Computed values

Formula & Symmetry & Functional & Average interband contribution to Im(ε) in the 800–2500 nm range \\
\hline
trigonal NbVCTe₂ & P3m1 & r²SCAN+rVV10 & 26 \\
hexagonal TaCrSi & P-62m & r2SCAN & 31 \\
tetragonal LaFeCoP₂ & I-4m2 & r2SCAN & 27 \\
Nb7P4 & C2/m & r2SCAN & 54 \\